First-principles data

## Te$_2$As$_2$S, two-dimensional crystal, bilayer, 180° twist, Te on top of S
sX-LDA results
theoretical smallest valence-to-conduction band gap at the same k-point: 1.120 eV